| crystal | case | functional | remark | classical barrier for electron capture at charge state -1 (configuration-coordinate diagram) [eV] |
|---|---|---|---|---|
| m-HfO₂ | substitutional Al on the Hf site neighboring substitutional Al on the Hf site, net spin 1 μB at charge -1 and 0 μB at charge -2, in a metastable form at charge -1 | HSE06 | one charge is never the lowest (negative U); such barriers missed their lab check, and real ones can be far lower | 1.02 |